compound, space group, system, functional, remark, result
diamond cubic silicon, "Fd-3m, no. 227", "N_Si, charge -1, N relaxed off the site", hybrid DFT (HSE06), "from a small supercell, whose images affect the defect strongly", N self-force constant along the softest principal axis 5.1 eV/Å²; N self-force constant in the principal direction of intermediate stiffness 21.2 eV/Å²; on-site force constant of N along the stiffest direction 21.2 eV/Å²
cubic boron arsenide, "F-43m, no. 216", "N_As, neutral", DFT (PBEsol), -, diagonal element of the isotropic on-site force-constant matrix of N 16.6 eV/Å²
alpha-Ga2O3, R-3c, "N on O's site, charge -1", hybrid DFT (HSE06), -, N self-force constant along the softest principal axis 14.2 eV/Å²; N self-force constant in the principal direction of intermediate stiffness 25.1 eV/Å²; on-site force constant of N along the stiffest direction 31.3 eV/Å²
rutile tin dioxide, "P42/mnm, no. 136", "N_O, neutral, 1 unpaired electron", hybrid DFT (HSE06), -, N self-force constant along the softest principal axis 6.0 eV/Å²; N self-force constant in the principal direction of intermediate stiffness 16.6 eV/Å²; on-site force constant of N along the stiffest direction 26.4 eV/Å²